hydroxylated β-Ga2O3(010) (5.8 terminal OH/nm², 5.8 bridging OH/nm²), surface Ga atom (bonded to 4 O, and to F of the adsorbate; 1.9 Å below the adsorbate-free surface's top heavy atom) beside reacted HF (split into F (on Ga) and H2O (with OH from the slab, with no bond to the surface)), areal coverage of 0.73 per square nanometer; r2SCAN on r2SCAN+rVV10 geometries (remark: other products may be lower); ground-state Bader charge of Ga: 1.99 e; Bader charge on core-ionised Ga, counting the hole's positive charge: 2.39 e